DFT results

InAlPBi (space group P3m1)
functional: PBEsol+D3(BJ)
DOS within ~0.2 eV of E<sub>F</sub>: 0.289 states/eV per atom
mean Fermi speed: 3.898 10⁵ m/s

ordered Ba<sub>0.5</sub>Sr<sub>0.5</sub>FeO<sub>3</sub> (space group P4/mmm), applied [001]–[100] shear of +6.75%
functional: r2SCAN meta-GGA
DOS within ~0.2 eV of E<sub>F</sub>: 0.156 states/eV per atom
largest local spin magnetic moment μ<sub>spin</sub>: 3.373 μB
energy difference ΔE with respect to the unstrained lattice: 19.77 meV atom⁻¹
τ: 7.996 GPa

Fe<sub>2</sub>Nb (space group Fd-3m), AFM, alternating (001) planes
functional: DFT (PBEsol)
DOS within ~0.2 eV of E<sub>F</sub>: 1.235 states/eV per atom
largest local spin magnetic moment μ<sub>spin</sub>: 0.721 μB
energy relative to the ferromagnetically initialized state: 15.32 meV per Fe atom

Zr3GaN (space group Cmcm), -2% uniaxial strain along [001]
functional: AM05
DOS within ~0.2 eV of E<sub>F</sub>: 0.618 states/eV per atom